{"formula": "hexafluoroacetylacetone (enol) adsorbed on Ir(111), with a quarter layer of O in fcc hollows (2×2)", "case": "non-dissociative adsorption, θ = 0.98 nm⁻²", "xc": "r2SCAN+rVV10", "remark": "a bond of the surface opens", "shortest bond from adsorbate O to surface Ir [Å]": 2.14, "shortest bond from adsorbate C to surface Ir [Å]": 2.15, "shortest bond from adsorbate C to surface O [Å]": 1.33, "largest change in C-C bond length on adsorption [Å]": 0.188, "largest change in C-O bond length on adsorption [Å]": 0.184, "largest change in O-H bond length on adsorption [Å]": -0.038}